RbLi2N3H6 [Cmcm, orthorhombic], p-type carriers by HSE06 + spin-orbit coupling => maximum S²σ/τ at 300 K 11 ×10¹⁰ W/(m K² s), maximum S²σ/τ at 600 K 18 ×10¹⁰ W/(m K² s), maximum S²σ/τ at 900 K 24 ×10¹⁰ W/(m K² s)
magnesium scandium niobium nitride (Mg2ScNbN4) [P2/m, monoclinic], p-type carriers by r2SCAN + spin-orbit coupling (remark: The undoped crystal's own electrons and holes change the coefficient by 10 μV/K or more up to 10¹⁸ per cm³ at 600 K and up to 10¹⁹ at 900 K, and the second set's often at heavier doping and lower temperature too. Those values, of which some even have their sign reversed, hang on the gap, and on giving electrons and holes the same relaxation time. r2SCAN usually makes a gap too narrow. HSE06 gives these bands a gap of 1.08 eV) => maximum PF/τ at 300 K with a Seebeck coefficient of at least 100 μV/K in magnitude 16 ×10¹⁰ W/(m K² s)